{"compound": "LaHfNbIr2", "space_group": "I-4m2", "method": "r2SCAN", "⟨ε_2^inter⟩ (800–2500 nm)": 26}
{"compound": "tetragonal PuRbSe4", "space_group": "P4/nbm, No. 125", "method": "r2SCAN+rVV10", "heat of formation [eV atom⁻¹]": -1.25}
{"compound": "hexagonal AgMg6Sc", "space_group": "P-6m2, No. 187", "method": "r2SCAN", "absorptive part of the interband relative permittivity at 3 eV": 8.4, "absorptive part of the interband relative permittivity at 5 eV": 2.1}
{"compound": "Sr2Ir4InGe3", "space_group": "P-4m2", "method": "r2SCAN", "d_NN(Ir–Ge) [Å]": 2.49, "d_NN(Ir–In) [Å]": 2.62, "d_NN(Sr–Ir) [Å]": 3.27}